Calculated properties

1. wurtzite GaN (P6₃mc), complex of As replacing N and Sc replacing Ga, charge +2, spin 1, about Cs symmetry, nucleus: Ga with 4 N at 1.95 to 1.96 Å, 3.51 Å from the atom with the most spin: DD-PBE0 on HSE06 geometries (remark: the isotropic part lacks core polarization) ⁶⁹Ga isotropic hyperfine coupling -13.3 MHz, b(⁶⁹Ga) (axial hf term, A∥ = a + 2b) -0.43 MHz